We ran LDA on a (100) slab of Cl2 I1 Li3 (I4/mmm) (d_slab = 3.9 Å) and found that its conduction band minimum below the vacuum level is 2.18 eV. When a 2D sheet of In2 S1 Te1 is calculated with HSE, the conduction band minimum below the vacuum level is 3.45 eV. We ran LDA on the (101) surface of Bi2O2Se (I4/mmm) (7.5 Å film) and found that its conduction band minimum below the vacuum level is 3.48 eV. When a (11-20) slab of Mg1 Te3 Zn2 (P3m1) (d_slab = 8.9 Å) is calculated with GGA-PBE, the conduction band minimum below the vacuum level is 3.48 eV. We ran GGA-PBE on a 2D sheet of Cl3 Mn1 (P3_212) (1 monolayer) (remark: not the ground state) and found that its conduction band minimum below the vacuum level is 6.10 eV. When a (001) slab of Ge1 O2 (P4_32_12) (d_slab = 9.1 Å) is calculated with LDA, the conduction band minimum below the vacuum level is 6.56 eV. We ran PBEsol+D3 on a (10-10) slab of 4H-ZnS (P6_3mc) (d_slab = 13.3 Å) and found that its conduction band minimum below the vacuum level is 4.15 eV. As measured, ZnS (zincblende, F-43m) has an electron affinity of 3.9 eV. We ran r²SCAN on a (010) slab of As2 Ga1 In3 Sb2 (Cm) (d_slab = 11.0 Å) and found that its conduction band minimum below the vacuum level is 4.13 eV. We ran PBE0@PBE on a (010) slab of O5 Ta2 (Cmmm) (d_slab = 19.5 Å) and found that its conduction band minimum below the vacuum level is 3.77 eV. In the lab, O5 Ta2 (phase not stated) shows an electron affinity of 3.3 eV. We ran SCAN on a (110) slab of Te1 Zn1 (F-43m) (d_slab = 8.6 Å) and found that its conduction band minimum below the vacuum level is 3.16 eV. Measurements on Te1 Zn1 (F-43m) find an electron affinity of 3.5 eV (approximate value). When a (100) slab of Hf1 O4 Ti1 (P-42_1m) (d_slab = 7.0 Å) is calculated with GGA-PBE, the conduction band minimum below the vacuum level is 4.66 eV. We ran LDA on a 2D sheet of Ge1 O3 Si1 (R-3) (layer count 2) and found that its conduction band minimum below the vacuum level is 2.54 eV. When a (100) slab of monoclinic InGaO3 (C2/m) (d_slab = 6.4 Å) is calculated with LDA, the conduction band minimum below the vacuum level is 5.23 eV. We ran HSE on a (110) slab of Pb4 S1 Se3 (P4/mmm) (d_slab = 9.1 Å) and found that its conduction band minimum below the vacuum level is 3.41 eV. We ran r2SCAN+D3(BJ) on a sheet of rhombohedral Bi2Se3 (R-3m) (2 layers) and found that its conduction band minimum below the vacuum level is 5.03 eV. We ran r2SCAN+D3(BJ) on a 2D sheet of In2 Se1 Te1 (Cm) (layer count 2) (remark: doubtful) and found that its conduction band minimum below the vacuum level is 4.30 eV.